Calculated properties

1. trigonal ordered In0.5Al0.5P [P3m1], P = 4 GPa: GFN1-xTB (tight binding) lowest optical phonon at the zone centre (negative if imaginary) 40.99 cm⁻¹